With optB86b-vdW, we obtain for Cd substituting for Al (next to 4 As) in Al3BP2As2 [Pmm2] (1 in 12) a theoretical largest E_g near the Fermi energy of 0.558 eV and a theoretical occupied-unoccupied gap of 0.000 eV.

With RS-DDH, we obtain for LaScB2O6 [R-3] a theoretical largest E_g near the Fermi energy of 7.784 eV and a theoretical occupied-unoccupied gap of 7.784 eV.

As measured, In0.2Ga0.8N (alloy, P63mc) has a band gap of 2.4 eV (film, 298 K, n-type, corrected for Fermi energy using interpolated electron mass, resonant Raman scattering). With HSE06 hybrid DFT, we obtain for Si substituting for Ga (site 3 of 4) in monoclinic ordered In0.2Ga0.8N [Cm, No. 8] (1 out of 12) a theoretical largest E_g near the Fermi energy of 2.093 eV and a theoretical occupied-unoccupied gap of 0.000 eV.

Calculations on Rb2GeAs2 [Ibam] with HSE06 hybrid DFT yield a theoretical largest E_g near the Fermi energy of 1.600 eV and a theoretical occupied-unoccupied gap of 1.600 eV.